Simulation summary

[r2SCAN] FeB-type zirconium monosilicide: ρ = 5.61 g/cm^3, energy above the lowest-energy combination of other phases = -102 meV atom⁻¹, cohesive energy (E_coh) = 6.16 eV per atom, density of states at the Fermi level = 0.22 per eV per atom; vs lab value: density 5.56 g/cm³ (B27 orthorhombic)
[HSE06] lithium niobite (LiNbO2) (P63/mmc, No. 194): κL along the highest-κL direction (BTE, HSE06, 300 K) = 24.09 W/m·K
[HSE06+D3] SnBi4S7 (P-3m1, No. 164): formation energy = -0.39 eV per atom
[r2SCAN+D4] W2O3I2F2 (C2/m): formation energy = -1.78 eV per atom
[r2SCAN, from the optical spectrum] tetragonal WSi2 (I4/mmm): conduction-electron plasma energy = 2.72 eV; vs lab value: plasma energy 1.7 eV (in the basal plane, optical)
[Boltzmann equation in r2SCAN+rVV10] In5CuTe8 (P-42m, No. 111): relative coherence contribution to the lattice thermal conductivity at room temperature (BTE, r2SCAN) = 3.77 %, κL,max/κL,min at room temperature (r2SCAN, BTE) = 1.19, smallest principal value of the lattice thermal conductivity tensor at room temperature from the Boltzmann transport equation with r²SCAN = 2.07 W/m·K, r2SCAN Boltzmann-equation mean phonon linewidth relative to frequency at room temperature = 1.85 %, average lattice thermal conductivity at room temperature from the Boltzmann transport equation with r2SCAN = 2.33 W/m·K
[r2SCAN] Ru3CoCa2Si4 (P-4m2, No. 115): ρ = 5.62 g/cm^3, energy above the lowest-energy combination of other phases = 19 meV atom⁻¹, cohesive energy (E_coh) = 5.35 eV per atom, density of states at the Fermi level = 0.52 per eV per atom
[r2SCAN+rVV10] Sn2CdBeP4 (I-4, No. 82): ρ = 4.49 g/cm^3, energy above the lowest-energy combination of other phases = 24 meV atom⁻¹, cohesive energy (E_coh) = 3.50 eV per atom
[r2SCANh] Ba2ZnTeO6 (C2/m): net magnetic moment μ = 0.00 μB/atom
[Boltzmann equation in r2SCAN] MgGe2O3 (Pnma, No. 62): r2SCAN Boltzmann-equation mean phonon linewidth relative to frequency at room temperature = 24.80 %
[r2SCAN] ReNb2B2 (P4/mbm, No. 127): formation energy = -0.73 eV per atom
[r2SCAN] Cu3ErS3(0001) (R-3, No. 148): surface formation energy = 0.43 J m⁻²
[r2SCAN] Pd2TbSi2 (I4/mmm, No. 139): ⟨ε2^inter⟩ (λ = 800–2500 nm) = 27.1, mean absorption cross section per unit volume of a small sphere in water at wavelengths from 700 to 1350 nm = 5.9 μm² per μm³, mean absorption cross section per unit volume of a small sphere in water at wavelengths from 400 to 700 nm = 26.8 μm² per μm³
[isotropic Eliashberg theory in r2SCAN] LaNiSi2 (Cmcm): isotropic Eliashberg Tc = 0.5 K
[r2SCAN] ordered Cd0.2Zn0.8O (I-4m2, No. 119): hydrostatic piezoelectric coefficient dh = 0.0 pC/N, max. piezoelectric shear coefficient d_shear = 22.5 pC/N, maximum thickness-shear electromechanical coupling coefficient k² = 20.0 %
[HSE06] SiTeS (C2/m, No. 12): calculated Eg = 2.46 eV
[HSE06] ordered AgGaTe0.5Se1.5 (C2, No. 5): calculated smallest direct gap = 1.37 eV
[r2SCAN] anti-ThCr2Si2-type BiGd2O2(102): surface formation energy = 0.84 J m⁻²
[an independent-particle absorption spectrum (r2SCAN, shifted to HSE06's gap)] bismuth tungstate (Bi2WO6) (Aea2, No. 41): calculated offset of the absorption edge above Eg = 0.44 eV, refractive-index anisotropy at 589 nm = 0.067, refractive index at 589 nm = 2.38
[r2SCAN+U] CrAl3O6 (R3, No. 146): net magnetic moment μ = 0.00 μB/atom
[r2SCAN] ordered MgSe0.5S0.5(11-20) (R3m, No. 160): surface formation energy = 0.58 J m⁻²
[r2SCAN] AgAsO2 (C2, No. 5): high-frequency dielectric constant ε∞ (r2SCAN) = 4.05
[Boltzmann equation in r2SCAN+rVV10, with Sr's mass set to 40.1] Sr2PCl (R-3m, No. 166), temperature: 300, mass of: Sr, mass: 40.1: off-diagonal share of the phonon thermal conductivity at room temperature from r2SCAN Boltzmann transport with one atomic species assigned a different mass = 3.71 %, Γ_4ph/Γ_total of heat-carrying phonons at room temperature (r2SCAN, BTE, mass of one element changed) = 23.7 %, phonon mean free path at 50% cumulative lattice thermal conductivity at room temperature (BTE, r2SCAN, one element's mass changed) = 9.8 nm, a-axis lattice thermal conductivity κ_lat at room temperature with mass substitution on one element (r2SCAN, phonon BTE) = 3.46 W/m·K, b-direction κph at room temperature from the Peierls–Boltzmann equation at the r²SCAN level, with one element assigned a different atomic mass = 3.46 W/m·K, r²SCAN Boltzmann transport lattice thermal conductivity κ_lat along c at room temperature with an artificial mass for one element = 2.20 W/m·K
[HSE06 with spin-orbit coupling where it matters, at 300 K] 10H-zinc sulphide: valence-band DOS effective mass md* from HSE06 = 1.40 m_0